{"compound": "junction between the In0.25Ga0.75As layer and the underlying (001)-oriented GaAs", "method": "HSE06", "valence band offset of In0.25Ga0.75As with respect to GaAs [eV]": 0.12, "conduction band offset of In0.25Ga0.75As with respect to GaAs [eV]": -0.24}
{"compound": "interface between the Si0.5Ge0.5 film and the Ge(001) substrate", "method": "r2SCAN", "remark": "the alloy is an ordered stand-in", "valence band offset of Si0.5Ge0.5 with respect to Ge [eV]": -0.08, "conduction band offset of Si0.5Ge0.5 with respect to Ge [eV]": -0.13}
{"compound": "junction formed by a layer of Ge on (111)-oriented Si", "method": "HSE06", "valence band offset of Ge with respect to Si [eV]": 0.95, "conduction band offset of Ge with respect to Si [eV]": 0.35}
{"compound": "junction between the In0.5Al0.5P layer and the underlying (001)-oriented In0.5Ga0.5P", "method": "HSE06", "valence band offset of In0.5Al0.5P with respect to In0.5Ga0.5P [eV]": -0.23, "conduction band offset of In0.5Al0.5P with respect to In0.5Ga0.5P [eV]": 0.28}
{"compound": "interface between the Si0.5Ge0.5 film and the Si(110) substrate", "method": "r2SCAN", "remark": "the alloy is an ordered stand-in", "valence band offset of Si0.5Ge0.5 with respect to Si [eV]": 0.40, "conduction band offset of Si0.5Ge0.5 with respect to Si [eV]": -0.02}